Calculated properties

When C-on-Si substitution near the SiO2/4H-SiC interface in polar-face model 3 (5.1 Å into the amorphous SiO2 from interface 1, the Si face, (0001), of 4H-SiC against SiO2, at a site bonded to 4 O) is calculated with r²SCAN (remark: one site in one model; one charge is only metastable; includes a wider rearrangement of the stack; its depth differs with its charge; the same calculation in HSE06 missed its lab check), the thermodynamic charge-state transition energy (-1/-2) measured from the valence band top of 4H-SiC is 3.27 eV.